At the DFT-r2SCAN level, MoNb9 (P4/mmm, tetragonal) shows a density of states within about 0.2 eV of the Fermi level of 1.332 states/eV per atom.
According to r²SCAN+SOC, UIrGa5 (P4/mmm, tetragonal) (ε_[100] = +0.5%, uniaxial) has a density of states within about 0.2 eV of the Fermi level of 0.543 states/eV per atom.